Task: estimate the LAK on r2SCAN geometries result for an In atom (bonded to 5 O at 2.05 to 2.35 Å) in a-InGaZnO₄ at a low density of 5.24 g/cm³ (defect-free, melt-quenched sample 3) (remark: such values missed their lab check, which had only other elements; a learned potential made the glass).
Answer: ¹¹⁵In nuclear quadrupole coupling constant (C_Q) 111 MHz